Sr3Sn2O7 in Cmcm, point defect Cu_Sn, 1 in 4 by r2SCAN-L (remark: doubtful: it includes the strain energy of another functional's geometry) => substitution energy 5.12 eV
Ir4CuAl5 in P4/mmm, point defect Au_Cu, 1 in 4 by PET-OMat-S (machine-learned potential) => substitution energy 0.01 eV
Mo2GaC MAX phase in P63/mmc, V substituting for Mo, 1 in 16 by MACE-MPA-0 (machine-learned potential) => substitution energy -0.88 eV
RuCo2NiAl4 in C2, point defect Cu_Ni, 1 in 4 by vdW-DF2 (remark: doubtful: it includes the strain energy of another functional's geometry) => substitution energy 0.90 eV
TiTaPtAl3 in Amm2, point defect Au_Pt, 1 in 6 by r2SCAN => substitution energy 1.00 eV
Cd3Zn3Se5Te in Cm, point defect In_Cd (site 2 of 3), 1 in 9 by LDA (remark: doubtful: it includes the strain energy of another functional's geometry) => substitution energy 0.87 eV
Ti3ZnN in P63/mmc, As substituting for N, 1 in 6 by HSE06 => substitution energy 5.22 eV
LuZn12 in C2/m, point defect Ga_Zn (10-fold site), 1 in 24 by r2SCAN => substitution energy 0.27 eV
NbCoAl in I4mm, point defect Ti_Nb, 1 in 9 by PBEsol => substitution energy -0.26 eV
stannite Cu2HgSnTe4, vanadium-on-Sn substitution, 1 in 4 by r2SCAN => substitution energy -0.02 eV
AuInSn in F-43m, point defect Hg_In, 1 in 8 by SG4 (remark: doubtful: it includes the strain energy of another functional's geometry) => substitution energy 0.23 eV
La6SiGe2Se3 in P-1, point defect P_Ge, 1 in 6 by r2SCAN => substitution energy -2.08 eV